Calculated properties

[HLE17] BaPbHgO2Cl2 [Cm]: effective mass of electrons = 1.04 m₀
[r2SCAN-L] Mg4CdS2Se3 [I-4m2] (remark: doubtful): hole effective mass m_h* harmonically averaged over directions = 0.753 m₀
[LDA] Ni2AgCu2In intermetallic [P-6m2]: DOS near E_F (about ±0.2 eV) = 0.516 states/eV per atom
[DD-RSH-CAM] B2S2O9 [C2]: computed direct band gap = 12.62 eV